Calculated properties

the gas-phase dissociation SiF2(OSiH3)⁺ → SiF(OSiH3) + F⁺ / ωB97M-V//ωB97X-D3(BJ) (remark: not checked against measurements) / reaction energy for dissociation at 0 K 14.03 eV
gas-phase dissociation Hf(CH2tBu)Cl3⁻ → Hf(CH2tBu)Cl2 + Cl⁻ / ωB97M-V//ωB97X-D3(BJ) (remark: not checked against measurements) / reaction energy for dissociation at 0 K 2.63 eV
the gas-phase dissociation CH2CN⁺ → CHCN + H⁺, parent molecule: cyanomethyl radical / ωB97M-V//ωB97X-D3(BJ) (remark: not checked against measurements) / reaction energy for dissociation at 0 K 7.64 eV
gas-phase dissociation Al(iPr)Cl2⁻ → Al(iPr)Cl⁻ + Cl / ωB97M-V//ωB97X-D3(BJ) (remark: not checked against measurements) / reaction energy for dissociation at 0 K 4.29 eV
gas-phase dissociation SiF4(thf)⁻ (in loosely held pieces) → SiF3(thf) + F⁻, thf: tetrahydrofuran / ωB97M-V//ωB97X-D3(BJ) (remark: not checked against measurements; the ion is at best metastable; a dipole-bound anion wouldn't show in this basis) / reaction energy for dissociation at 0 K 3.27 eV
the gas-phase dissociation Ga(OEt)3⁺ → Ga(OEt)2 + OEt⁺ (rearranged) / ωB97M-V//ωB97X-D3(BJ) (remark: not checked against measurements) / reaction energy for dissociation at 0 K 0.87 eV
gas-phase dissociation InMe2(dmae)⁺ → InMe(dmae)⁺ + CH3, dmae: 2-dimethylaminoethoxo / ωB97M-V//ωB97X-D3(BJ) (remark: not checked against measurements) / reaction energy for dissociation at 0 K 0.48 eV
the gas-phase dissociation TiCp(OH)3⁺ → Ti(OH)3 + Cp⁺ / ωB97M-V//ωB97X-D3(BJ) (remark: not checked against measurements) / reaction energy for dissociation at 0 K 2.81 eV
gas-phase dissociation SiH2(OEt)⁺ → SiH2 + OEt⁺ (rearranged) / ωB97M-V//ωB97X-D3(BJ) (remark: not checked against measurements) / reaction energy for dissociation at 0 K 3.05 eV
gas-phase dissociation TiEtCl3⁻ → TiCl3⁻ + C2H5 / ωB97M-V//ωB97X-D3(BJ) (remark: not checked against measurements; unsure, as CCSD(T) disagrees) / reaction energy for dissociation at 0 K 2.20 eV
gas-phase dissociation SiMe2(nPr)⁻ → SiMe2⁻ + nPr / ωB97M-V//ωB97X-D3(BJ) (remark: not checked against measurements) / reaction energy for dissociation at 0 K 3.10 eV
the gas-phase dissociation MoCl4(PMe3)⁺ → MoCl3(PMe3) + Cl⁺ / ωB97M-V//ωB97X-D3(BJ) (remark: not checked against measurements; a ground state's spin is unsure) / reaction energy for dissociation at 0 K 8.11 eV
AlH⁻ + SiH3 dissociation channel of gas-phase AlH(SiH3)⁻ / ωB97M-V//ωB97X-D3(BJ) (remark: not checked against measurements) / reaction energy for dissociation at 0 K 2.91 eV
gas-phase dissociation GeMe2I⁺ → GeMeI⁺ + CH3 / ωB97M-V//ωB97X-D3(BJ) (remark: not checked against measurements) / reaction energy for dissociation at 0 K 3.41 eV
unimolecular decomposition of the free CoCl(NH2) cation to Cl + Co(NH2)⁺ / ωB97M-V//ωB97X-D3(BJ) (remark: not checked against measurements; a ground state's spin is unsure) / reaction energy for dissociation at 0 K 2.50 eV
InF⁻ + F dissociation channel of isolated InF2⁻ / ωB97M-V//ωB97X-D3(BJ) (remark: not checked against measurements) / reaction energy for dissociation at 0 K 5.53 eV
gas-phase dissociation InMe(NMe2)⁻ → InMe + NMe2⁻ / ωB97M-V//ωB97X-D3(BJ) (remark: not checked against measurements) / reaction energy for dissociation at 0 K 2.18 eV
gas-phase dissociation Ru(chd)(CO)3⁻ (rearranged) → Ru(CO)3⁻ + chd, chd: 1,3-cyclohexadiene / ωB97M-V//ωB97X-D3(BJ) (remark: not checked against measurements) / reaction energy for dissociation at 0 K 1.49 eV
gas-phase dissociation Rh(Me-amd)(C2H4)⁺ → Rh(C2H4) + Me-amd⁺ (rearranged), Me-amd: N,N'-dimethylacetamidinato / ωB97M-V//ωB97X-D3(BJ) (remark: not checked against measurements) / reaction energy for dissociation at 0 K 4.75 eV
the gas-phase dissociation EtCOOH⁺ → CH2C(O)OH + CH3⁺, parent molecule: propionic acid / ωB97M-V//ωB97X-D3(BJ) (remark: not checked against measurements) / reaction energy for dissociation at 0 K 3.18 eV
the gas-phase dissociation SiF3(OSiH3)⁺ → SiF2(OSiH3) + F⁺ / ωB97M-V//ωB97X-D3(BJ) (remark: not checked against measurements) / reaction energy for dissociation at 0 K 13.29 eV
gas-phase dissociation SiCpCl⁻ (rearranged) → SiCp + Cl⁻ / ωB97M-V//ωB97X-D3(BJ) (remark: not checked against measurements) / reaction energy for dissociation at 0 K 1.43 eV
ZrCl3⁻ + Br dissociation channel of isolated ZrCl3Br⁻ / ωB97M-V//ωB97X-D3(BJ) (remark: not checked against measurements; a ground state's spin is unsure) / reaction energy for dissociation at 0 K 4.43 eV
the gas-phase dissociation FeF2(CO)⁺ → FeF2 + CO⁺ / ωB97M-V//ωB97X-D3(BJ) (remark: not checked against measurements) / reaction energy for dissociation at 0 K 4.65 eV
gas-phase dissociation TiCl4(NCMe)⁺ → TiCl3(NCMe)⁺ + Cl, NCMe: acetonitrile / ωB97M-V//ωB97X-D3(BJ) (remark: not checked against measurements) / reaction energy for dissociation at 0 K 0.67 eV
gas-phase dissociation Ir(C5Me5)(CO)⁺ → Ir(CO)⁺ + C5Me5 / ωB97M-V//ωB97X-D3(BJ) (remark: not checked against measurements) / reaction energy for dissociation at 0 K 5.56 eV
unimolecular decomposition SeOF⁻ → F⁻ + SeO in vacuum / ωB97M-V//ωB97X-D3(BJ) (remark: not checked against measurements) / reaction energy for dissociation at 0 K 1.84 eV
the gas-phase dissociation Mo(C4H6)(CO)4⁺ → Mo(C4H6)(CO)3⁺ + CO, ligand: butadiene / ωB97M-V//ωB97X-D3(BJ) (remark: not checked against measurements; far from the other functionals) / reaction energy for dissociation at 0 K 1.28 eV
reaction TiO(OH)2⁺(g) → TiO(OH)⁺(g) + OH(g) / ωB97M-V//ωB97X-D3(BJ) (remark: not checked against measurements) / reaction energy for dissociation at 0 K 2.22 eV
gas-phase dissociation Te(NMe2)(OH)⁻ → Te(NMe2)⁻ + OH / ωB97M-V//ωB97X-D3(BJ) (remark: not checked against measurements) / reaction energy for dissociation at 0 K 1.73 eV
unimolecular decomposition of the free CrO2 cation to O + CrO⁺ / ωB97M-V//ωB97X-D3(BJ) (remark: not checked against measurements; unsure, as CCSD(T) disagrees; the double hybrid and the other functionals disagree) / reaction energy for dissociation at 0 K 3.20 eV
gas-phase dissociation B(SMe)3⁺ → B(SMe)2 + SMe⁺ / ωB97M-V//ωB97X-D3(BJ) (remark: not checked against measurements) / reaction energy for dissociation at 0 K 4.80 eV